formula, space group, system, theory, remark, result
clean Cu(100) surface, -, "O atom (bonded to C, and to 2 Cu of the surface; one of 2 alike) of intact adsorbed Mo(CO)6, adsorbed at a surface density of 0.99 × 10¹⁴ per cm²", r2SCAN ΔSCF on r2SCAN+rVV10 geometries, "not checked against measurements; at best metastable, as a reacted form is lower", "O 1s XPS chemical shift (work function of the adsorbate-free surface added) from O bound to C in gas-phase molybdenum hexacarbonyl -3.89 eV; initial-state part of the O 1s shift (relative to O bonded to C in gaseous hexacarbonylmolybdenum, after adding the adsorbate-free surface's work function) -0.50 eV; final-state (screening) part of the O 1s shift (relative to O bonded to C in gaseous hexacarbonylmolybdenum, after adding the adsorbate-free surface's work function) -3.39 eV"
monoclinic (P21/c) HfO2 with Y on 3.12% of the cation sites and H on 1.56% of the anion sites, -, "stress-free, one quasi-random Hf31YO63H cell", DFT-HSE06, not checked against measurements, calculated energy gap (counting any defect levels) 5.8 eV
CuAl2, "I4/mcm, No. 140", "C16 structure, (110)[001] shear, all other stress components relaxed", DFT-r2SCAN, past the first instability in r2SCAN, "lowest phonon frequency at 24.5% shear strain (small-supercell wavevectors, translational modes excluded, negative if imaginary) -1.22 THz"
gaseous MgCp(SiMe3), -, name: (cyclopentadienyl)(trimethylsilyl)magnesium, ωB97M-V//ωB97X-D3(BJ), -, E(cation//cation) − E(cation//neutral) -0.65 eV
Zr, P63/mmc, "in tension along [2-1-10], other stresses relaxed", DFT-r2SCAN, -, energy relative to the unstrained structure at 6.2% tensile strain 24.5 meV per atom; energy relative to the unstrained structure at 7.5% tensile strain 31.0 meV per atom
c-In2O3, -, "point defect Tc_In, charge +1, spin 3/2, on the In site with 6 O at a mean 2.18 Å, about S6 symmetry, nucleus: In with 6 O at 2.12 to 2.27 Å, 3.35 Å from the atom with the most spin, mean of 6 alike", DFT-HSE06, -, e²Qq/h of ¹¹⁵In 145 MHz; EFG asymmetry parameter η 0.80; net spin within the atom's Voronoi cell 0.009 electrons; s-projected spin magnetization within the atom's PAW sphere 0.007 electrons; p contribution to the site's PAW-sphere spin magnetisation 0.004 electrons; d-orbital spin population in the atom's PAW sphere 0.001 electrons
o-HfO2, "Pca21, No. 29", "F_O-Al_Hf associate, charge -1, spin 1/2, on the O site with 3 Hf at a mean 2.10 Å, about C1 symmetry, nucleus: F with 1 Al at 1.94 Å and 2 Hf at 2.40 to 2.47 Å, part of the defect, 2.47 Å from the atom with the most spin", r2SCAN on HSE06 geometries, this charge is never the stable one; the electron may be partly the host's own, net spin within the atom's Voronoi cell 0.063 electrons
"MFM capacitor at V = 0 (film: Pca21 Hf0.5Zr0.5O2 (001), both electrodes: TaN (111) with Ta termination)", -, "8 cation planes thick, ordered alloy, rock-salt TaN strained to fit the film, abrupt single-domain model, polarization counted from cubic fluorite, with 1/2 H added for each outermost cation at its top interface, polarized away from the top interface, planes counted from the interface that the polarization points away from", r2SCAN+rVV10, not checked against measurements, mean Bader charge per cation in cation plane 1 2.41 e; mean Bader charge per cation in cation plane 2 2.66 e; mean Bader charge per cation in cation plane 3 2.67 e; mean Bader charge per cation in cation plane 4 2.67 e; mean Bader charge per cation in cation plane 5 2.67 e; mean Bader charge per cation in cation plane 6 2.67 e
"hydroxylated (101) surface of α-cristobalite SiO2, 4.9 OH nm⁻², all single silanols", -, "reaction O-Y(MeCp)2* + O3 → O-Y(MeCp)(MeCpO3)* (oxidant's insertion; following O-H* + Y(MeCp)3 → O-Y(MeCp)2* + MeCpH; the grafted Y is bonded to one O and one OH of the surface), lateral cell area of 1.63 nm²", RPBE//r2SCAN+rVV10, not checked against measurements; an electron probably moves on adsorption; its electronic state is in doubt; the surface has already gained unpaired spins, binding energy before reaction (negative if bound) -0.45 eV
diffusion of the interstitial O along the coincidence interface of IrAl(110) with O-terminated α-quartz SiO2(0001), -, "10:6 supercell match, relative rotation 0°, with the strain (1.4% and -0.6%) applied to SiO2", DFT-PBEsol, "the same calculation in r2SCAN missed its lab check; an idealized interface; metastable, as the host can rebuild around the defect", E_seg relative to the same defect in bulk IrAl (negative = bound) -3.55 eV
2H-WSe2 (P63/mmc) substitutionally doped with hafnium to 6.7×10²⁰ cm⁻³ (4.17% of the tungsten sites), -, "layered bulk, neutral dopants in a periodic supercell, undoped r2SCAN+rVV10 lattice parameters, without SOC", HSE06 on r2SCAN+rVV10 geometries, not checked against measurements; its carriers are neither clearly free nor bound, height of the conduction valley at 0.25 of the K-to-H distance above the conduction band minimum in the pristine host 0.256 eV; Δ(E_valley − E_CBM) on doping for the conduction valley at fraction 0.25 from K toward H 0.015 eV; energy separation of the K valence valley below the VBM in the pristine host 0.190 eV
Sb on Nb's site in amorphous NbN, -, mean over sites, DFT-r2SCAN, not checked against measurements; a learned potential made the glass; some hops end in hardly any well; sites were chosen for an easy hop of the host's atom, "Em (hop into adjacent Nb vacancy) 0.71 eV; Q − Q_self for the vacancy hop, with Nb as the self-diffusing atom (barrier difference less binding) -1.25 eV"
"GaSe monolayer, free-standing, with one top-side Se point vacancy and one Sr atom", -, -, rev-vdW-DF2 on r2SCAN+rVV10 geometries, the same calculation in r2SCAN+rVV10 missed its lab check, "binding strength at the deepest site, measured from the isolated atom (positive if bound) 2.55 eV; transition-state energy for penetration relative to the free atom -1.45 eV; energy relative to an adatom on the pristine sheet at its deepest site -1.12 eV; ΔETS for passing through the sheet (ref. adatom on pristine sheet) -0.01 eV"
the aqueous cleavage of the Si-O bond of Si(OSiH3)F2-OSiH3 (a cluster model of SiO2) by OH⁻, -, "1 further explicit water, etchant at 1 mol/L, associative path", LC-ωPBE-D3(BJ)/SMD//B3LYP-D4, "this method missed its lab check; with so few waters the separated reactants lie too high, so the etchant seems too reactive", Gibbs energy change ΔG for forming the prereaction complex from the separated reactants at 25 °C 27.9 kJ/mol; Gibbs energy of the addition intermediate at 25 °C measured from the isolated reactants -80.1 kJ/mol; Gibbs free energy of TS2 (Si–O bond cleavage with H transfer) relative to the separated reactants at 25 °C -12.4 kJ/mol; G(product complex) − G(separated reactants) at 25 °C -70.0 kJ/mol
amorphous phase of TiSi2O6, -, "reaction Si-O + NH3 → Si-NH2 + H-O of one molecule with one Si-O bond, one 1.66 Å bond selected for a low-lying TS, attacked Si [4 O], leaving O [1 Si, 1 Ti], angle 142° to the bond, product", r2SCAN+rVV10, a learned potential made the glass; other bonds change too, d(Si–O) between the attacked and leaving atoms 2.90 Å; interatomic distance from the attacked Si center to the N of the reacting molecule 1.73 Å; N(molecule)–H(transferred) distance 2.50 Å; leaving O–transferred H separation 0.99 Å
monoclinic ZrO2, "P21/c, No. 14", "C_O-C_O associate, charge +1, spin 1/2, on the O site with 3 Zr at a mean 2.09 Å and the O site with 3 Zr at a mean 2.09 Å, about C1 symmetry, nucleus: Zr with 6 O at 2.06 to 2.22 Å and 1 C at 2.38 Å, 2.38 Å from the atom with the most spin", PBEsol on HSE06 geometries, -, net spin within the atom's Voronoi cell 0.064 electrons